We ran r²SCAN on Ca on Al's site next to La on Al's site in α-Al2O3 (R-3c) (in its lowest form at each charge) (remark: not checked against measurements) and found that its Ω_rel at q = 0 is 28.5 Å3. We ran rev-vdW-DF2 on the band of the antisymmetric Ga-C stretch of CH3 bonded to Ga (one mode per cell) at the reacting site after the step GaMe3 → GaMe2* + Me* on clean (111) surface of iridium (cell area 1.0 nm²) (remark: not checked against measurements; the product may have lower forms) and found that its integrated IR absorption intensity per cell, polarised along the surface normal is 0.1 km/mol. We ran r2SCAN molecular dynamics on the recoil ejection of HfF from the surface of fluorinated monoclinic HfO2(001), with 7.6 bridging F per nm², then modified (O replaced by 2 F: 0.9 per nm²) (kick along the outward normal to the group HfF as a whole with ligands that it shared with its neighbours, which has 5 Hf-O, 1 Hf-F and 1 F-Hf bonds to the surface and whose Hf lies 2.23 Å below the highest atom, 1.06 nm² cell at 0 K, one trajectory after a recoil of 27.05 eV, the departing fragment being the kicked atoms with any ligands that hung on them, less any that have broken away) and found that its magnetization inside the outgoing fragment's atomic spheres at 87.99 fs is 0.00 Bohr magnetons, its magnetization inside the outgoing fragment's atomic spheres at 104.06 fs is 0.00 Bohr magnetons, its magnetization inside the outgoing fragment's atomic spheres at 124.35 fs is 0.00 Bohr magnetons, its magnetization inside the outgoing fragment's atomic spheres at 146.35 fs is 0.00 Bohr magnetons, its magnetization inside the outgoing fragment's atomic spheres at 167.07 fs is 0.00 Bohr magnetons and its magnetization inside the outgoing fragment's atomic spheres at 191.78 fs is 0.00 Bohr magnetons. We ran r²SCAN on tetragonal zirconium trialuminide (I4/mmm, no. 139) (D0_23, relaxed (001)[010] shear) and found that its deformation energy (21% strain in shear) is 183.3 meV per atom, its deformation energy (23.4% strain in shear) is 219.9 meV per atom, its deformation energy (24.5% strain in shear) is 237.6 meV per atom and its deformation energy (24.9% strain in shear) is 244.6 meV per atom. We ran PBEsol on rescaled r2SCAN geometries on cleavage through a sheet of Al on Cu sites in the (111) plane of cubic copper (Fm-3m, no. 225) (Al coverage 9.04 atoms nm⁻² or 1 per 2 primitive 1×1 cells, no net cell charge, cleavage through a 2.06 Å interlayer gap) (remark: the same calculation in r2SCAN missed its lab check) and found that its change in relaxed cleavage energy per aluminum atom (energy of segregation from the crystal to the cleaved surface, negative means embrittlement) is -0.28 eV and its relative change in relaxed W_sep vs. the pure crystal is -12.5 %. When the gas-phase protolysis Ta(NH2)I4 + NH3 → Ta(NH2)2I3 + HI is calculated with ωB97M-V//ωB97X-D3(BJ) (remark: this method missed its lab check on transition metals' reaction enthalpies), the ΔrH(298 K) is 18.8 kJ/mol, the reaction Gibbs free energy (T = 100 °C, p = 1 bar) is 15.2 kJ/mol, the reaction Gibbs free energy (T = 200 °C, p = 1 bar) is 13.4 kJ/mol, the reaction Gibbs free energy (T = 300 °C, p = 1 bar) is 11.4 kJ/mol and the reaction Gibbs free energy (T = 400 °C, p = 1 bar) is 9.1 kJ/mol. When Ti_i in germanium (at the measured lattice, charge +2, spin 1, about C3v symmetry, nucleus: Ti with 10 Ge at 2.57 to 2.93 Å, part of the defect and with the most spin) is calculated with r2SCAN on HSE06 geometries (remark: transition-metal guests' couplings missed their lab check; a mean over unlike nuclei or directions; the orbital term is left out, and may be large; in a test radical the isotropic part was over 25% off the all-electron value), the axial component of the ⁴⁷Ti hyperfine tensor, (A∥ − a_iso)/2 is 1.99 MHz. We ran r²SCAN on an extra C atom in amorphous TaC (in one cell, at the highest saddle of the easiest endless path, with nearby atoms C 1.39, Ta 2.02, Ta 2.05, Ta 2.31 Å away) (remark: a learned potential made the glass) and found that its Bader charge QB of carbon is -0.97 e, its approximate partial volume of C is 6.4 Å3 and its max. displacement u_max of the host atoms (reached by Ta) is 0.50 Å. When an In atom (bonded to 5 O at 2.02 to 2.51 Å) in amorphous In-Ga-Zn-O (In:Ga:Zn = 2:3:1) (no defects, quench #4) is calculated with r2SCAN with semicore states (remark: such values missed their lab check, which had only other elements; a learned potential made the glass), the ¹¹⁵In quadrupolar coupling constant C_Q is 141 MHz. We ran r2SCAN ΔSCF on r2SCAN+rVV10 geometries on a Cl atom (in Cl3Ti; bonded to Ti, and to W of the surface) of the adsorbed product of the step TiCl4 → TiCl3* + Cl* on W(110) slab with a p(2×1) array of O adatoms in threefold-coordinated hollows (½ monolayer) (at a coverage of 0.88/nm²) (remark: not checked against measurements; the product may have lower forms) and found that its Cl 2p3/2 BE shift (after adding the work function of the surface without adsorbates, reference: Cl attached to Ti in TiCl4 vapor) is -2.00 eV, its Cl 2p3/2 BE shift, initial-state part (adsorbate-free surface WF added, reference: Cl bonded to Ti in gas-phase TiCl4) is 0.42 eV and its Cl 2p3/2 BE shift due to final-state effects, referenced to Cl bound to Ti in TiCl4 vapor (WF of the adsorbate-free surface added to the BE) is -2.42 eV. We ran r²SCAN on cubic rhodium aluminide (Pm-3m, no. 221) (under [111] uniaxial tensile stress) and found that its relative change in volume ΔV/V0 under 15% tensile strain is 6.8 %. When an In atom (bonded to 6 O; to 5 O without the defect; 2.85 Å from the defect) at interstitial H (charge -1; as a hydroxyl; nearest metals In at 2.6 Å, Zn at 2.8 Å, In at 2.8 Å, In at 2.9 Å and In at 3.0 Å) in amorphous In-Ga-Zn-O (In:Ga:Zn = 3:1:1) is calculated with r²SCAN (remark: not checked against measurements; a learned potential made the glass; it may ionize in a larger cell; metals trap two of the electrons, and in HSE06 such forms are almost never as stable as charge +1; includes a lasting rearrangement of the glass; without the cell's charged background, about 0.2 eV higher per unit of positive charge; with the core hole its sign may differ), the In 1s binding energy shift in the initial-state approximation, relative to the In mean in the pristine film is -0.06 eV and the defect-induced initial-state shift in the In 1s binding energy of the same atom is 0.00 eV. When an In atom (bonded to 5 O; 3.28 Å from the defect) at interstitial H (charge -1; as H on metal; nearest metals In at 1.8 Å, In at 2.0 Å, In at 3.1 Å, In at 3.2 Å and In at 3.2 Å) in amorphous In2O3 is calculated with HSE06 on r2SCAN geometries (remark: such values missed their lab check, which had only other elements; a learned potential made the glass; usually not the lowest form at this charge), the ¹¹⁵In quadrupolar coupling constant C_Q is 189 MHz. We ran r²SCAN on Hg_Ti in rutile titanium dioxide (charge -2, atom: O with 2 Ti at 1.86 to 1.87 Å and 1 Hg at 2.14 Å, 2.1 Å from the defect) and found that its O Bader charge q (ground state) is -1.08 e and its defect-induced change in the Bader charge on oxygen is 0.09 e. We ran r2SCAN+rVV10//rev-vdW-DF2 on SiH3SiH2SiH2 adsorbed on Ni/Si-terminated NiSi(111) precovered with 1.7 CH2CHCH2 per nm² (1.16 nm² cell) (remark: the same calculation in rev-vdW-DF2 missed its lab check on clean surfaces) and found that its E_f (vs. SiH4(g), H2(g)) is -1.14 eV and its change in E_ads with respect to the pristine surface (positive = less strongly bound) is 0.03 eV. We ran HSE on H_i in the interfacial region of Al2O3 on Ge(001) (0.5 Å into the amorphous Al2O3 from interface 2, the lower (001) face of Ge against Al2O3, bonded to 1 O at charge +1, bonded to 1 O at charge -1) (remark: one site in one model) and found that its integrated spin density in charge state +1 is 0.00 Bohr magnetons, its d(H–O), shortest bond of the H atom, q = +1 is 0.973 Å and its IAO-based partial atomic charge on H at total charge +1 is 0.39 e. We ran r2SCAN with semicore states on a Ga atom (bonded to 4 O at 1.81 to 1.87 Å) (the lower in coupling of 2 such) in amorphous In-Ga-Zn oxide (In:Ga:Zn = 1:4:1) (defect-free, quenched sample 5) (remark: such values missed their lab check; a learned potential made the glass) and found that its ⁷¹Ga QCC (C_Q) is -21.9 MHz. When an O atom (bonded to 2 Ga and 1 Zn at 1.83 to 1.95 Å) (the 3rd highest in coupling of 4 such) in amorphous Ga-Zn oxide (Ga:Zn = 2:1) (defect-free, quenched sample 6) is calculated with r2SCAN with semicore states (remark: such values missed their lab check; a learned potential made the glass), the ¹⁷O quadrupole coupling constant (C_Q) is 5.27 MHz. We ran HSE on N on C's site next to a vacancy of Si in 4H-SiC (P63mc) (on the hexagonal site of C and the quasi-cubic site of Si, net spin 1 μB at charge -2 and 0 μB at charge -3) and found that its E(2−/3−) - E_VBM is 2.69 eV and its E_CBM - E(2−/3−) is 0.45 eV. We ran PBE0-D3(BJ)/SMD//B3LYP-D4 with 12 explicit outer waters on the displacement of one H2O from [Au(C2H3O2)(H2O)] by C2H3O2⁻ to yield [Au(C2H3O2)2]⁻ in water (ligand, in any protonation state: acetate) (remark: the same calculation in ωB97M-V/SMD missed its lab check; the method's mean absolute error on like measurements is 3.3 log units) and found that its log₁₀ K_bind (25 °C) is 1.4. When a single Pt adatom on Al(111) under 1.5% of biaxial compression is calculated with r2SCAN+rVV10, the minimum adatom–Al distance in the ground-state adsorption geometry is 2.36 Å, the height above the topmost atom of the clean surface at the most stable adsorption site is 1.65 Å, the absolute Hirshfeld spin moment of the adatom at its most stable site is 0.00 Bohr magnetons and the relative energy of the hcp site with respect to the fcc site is 0.080 eV. When In at the Σ3 (112)[1-10] symmetric tilt grain boundary in fcc Rh (one solute atom per 0.71 nm²) is calculated with GGA-PBEsol (remark: the same calculation in r2SCAN missed its lab check), the E_seg at the most favorable segregation site, relative to a substitutional site in bulk Rh (negative if bound) is -0.42 eV. When P-doped ZnTe (F-43m, 5.6×10²⁰ cm⁻³, 3.12% of Te sites substituted) (neutral dopants in a periodic supercell, lattice constants fixed at the undoped r2SCAN+rVV10 values, without SOC) is calculated with LAK on r2SCAN geometries (remark: not checked against measurements), the VBM energy of the doped crystal relative to the pristine VBM, after alignment at the host cores is 0.044 eV, the valence-band-edge spectral weight after doping is 98 %, the projection of the VBM state onto P is 2.8 %, the CBM energy of the doped crystal relative to the pristine CBM, after alignment at the host cores is 0.008 eV, the CBM spectral weight is 98 % and the projection of the CBM state onto P is 1.9 %. We ran r2SCAN+rVV10 on the band of the S-H stretch of weakly hydrogen-bonded SH2 bonded to Zn (the higher in wavenumber of 2 such; one mode per cell) at the reacting site before the step S-H* + HfCl4 → S-HfCl3* + HCl on zinc-blende ZnS(110) slab bearing two intact H2S, one SH and one H for every three surface Zn atoms (cell area 1.2 nm²) (remark: rough for a hydrogen-bonded group) and found that its anharmonic frequency (Morse estimate) is 2244 cm-1.